{"compound": "IrCa₆Sr₂", "space_group": "Fm3̄m", "system": "Cu on the Ir site, 1 out of 4", "method": "r2SCAN", "unit-cell parameter a [Å]": 11.45, "average bond length at the dopant site (6 nearest neighbors) [Å]": 2.873, "lattice volume change on a per-atom basis [%]": 0.272}
{"compound": "Cu₃Pt₃Co", "space_group": "R3m", "method": "PBEsol", "unit-cell parameter a [Å]": 2.664, "length of lattice vector c [Å]": 44.77, "volumetric mass density [g cm⁻³]": 15.11, "nearest-neighbor distance averaged over all atoms [Å]": 2.554, "smallest interatomic separation [Å]": 2.484}
{"compound": "Al₃TiHf₁₂", "space_group": "P4/mmm", "method": "r2SCAN", "unit-cell parameter a [Å]": 4.342, "length of lattice vector c [Å]": 17.38}
{"compound": "BiPd₂Te₃", "space_group": "P3̄m1", "method": "r2SCAN", "unit-cell parameter a [Å]": 8.167, "length of lattice vector c [Å]": 5.326}
{"compound": "AlIn₅P₂As₄", "space_group": "P1", "system": "Cd on the In site (site 1 of 5), 1 out of 15", "method": "r2SCAN", "unit-cell parameter a [Å]": 4.199, "unit-cell edge length b [Å]": 8.438, "length of lattice vector c [Å]": 9.454, "average bond length at the dopant site (4 nearest neighbors) [Å]": 2.601, "lattice volume change on a per-atom basis [%]": -0.139}
{"compound": "HfZr2Ti5N8", "space_group": "R3m", "system": "C substituting for N (site 3 of 8), 12.5% C", "method": "r2SCAN", "unit-cell parameter a [Å]": 3.099, "length of lattice vector c [Å]": 60.60, "average bond length at the dopant site (6 nearest neighbors) [Å]": 2.148, "lattice volume change on a per-atom basis [%]": 0.879}
{"compound": "Sc₃YSb₄", "space_group": "Cmmm", "system": "Zr on the Sc site (site 1 of 2), 1 out of 12", "method": "r2SCAN", "unit-cell parameter a [Å]": 8.439, "unit-cell edge length b [Å]": 11.94, "length of lattice vector c [Å]": 4.214, "average bond length at the dopant site (6 nearest neighbors) [Å]": 2.923, "lattice volume change on a per-atom basis [%]": -0.241}
{"compound": "SrO₂ (strontium peroxide)", "space_group": "Cmcm", "system": "Ba on the Sr site, doped with 12.5% barium", "method": "HSE06", "unit-cell parameter a [Å]": 5.231, "unit-cell edge length b [Å]": 8.274, "length of lattice vector c [Å]": 4.943, "average bond length at the dopant site (8 nearest neighbors) [Å]": 2.642, "lattice volume change on a per-atom basis [%]": 2.687}
{"compound": "NbTe₅", "space_group": "Cmcm", "method": "r2SCAN+D3(BJ)", "unit-cell parameter a [Å]": 3.801, "unit-cell edge length b [Å]": 14.38, "length of lattice vector c [Å]": 13.88, "volumetric mass density [g cm⁻³]": 6.397, "nearest-neighbor distance averaged over all atoms [Å]": 2.829, "mean spacing of neighbouring layers [Å]": 7.191}
{"compound": "CeS₂ (cerium disulfide)", "space_group": "Fm3̄m", "lab value": "CeS2 (cubic): density 5.07 g/cm³", "method": "r2SCAN", "unit-cell parameter a [Å]": 6.554, "volumetric mass density [g cm⁻³]": 4.819, "nearest-neighbor distance averaged over all atoms [Å]": 2.838, "mean separation ⟨d⟩ between sulfur and its 4 closest neighbors [Å]": 2.838}
{"compound": "C40 niobium digermanide", "lab value": "a = 4.957 Å (CrSi2 type)", "method": "r2SCAN", "unit-cell parameter a [Å]": 4.979, "length of lattice vector c [Å]": 6.778}
{"compound": "Mn₂WTa₃", "space_group": "P4/mmm", "method": "r2SCAN", "unit-cell parameter a [Å]": 3.107, "length of lattice vector c [Å]": 9.391, "volumetric mass density [g cm⁻³]": 15.32, "nearest-neighbor distance averaged over all atoms [Å]": 2.682, "smallest interatomic separation [Å]": 2.662}
{"compound": "Ba2TiTaO6", "space_group": "Fm-3m", "system": "Hf substituting for Ta, 1 in 4", "method": "r2SCAN", "unit-cell parameter a [Å]": 8.119, "average bond length at the dopant site (6 nearest neighbors) [Å]": 2.088, "lattice volume change on a per-atom basis [%]": 0.698}
{"compound": "FrPtF6", "space_group": "R-3m", "system": "Co substituting for Pt, 1 in 4", "method": "PBEsol", "unit-cell parameter a [Å]": 5.706, "length of lattice vector c [Å]": 15.76, "average bond length at the dopant site (6 nearest neighbors) [Å]": 1.759, "lattice volume change on a per-atom basis [%]": -1.730}
{"compound": "Al₂Au₇Mg", "space_group": "Fmmm", "system": "Zn on the Au site (11-fold site), 1 out of 21", "method": "PBEsol", "unit-cell parameter a [Å]": 6.039, "unit-cell edge length b [Å]": 6.044, "length of lattice vector c [Å]": 19.25, "average bond length at the dopant site (11 nearest neighbors) [Å]": 2.849, "lattice volume change on a per-atom basis [%]": -0.220}
{"compound": "Ba₄N₂FBr", "space_group": "R3̄m", "system": "Ge on the N site, 1 out of 8", "method": "r2SCAN", "unit-cell parameter a [Å]": 4.143, "length of lattice vector c [Å]": 43.75, "average bond length at the dopant site (6 nearest neighbors) [Å]": 3.078, "lattice volume change on a per-atom basis [%]": 4.166}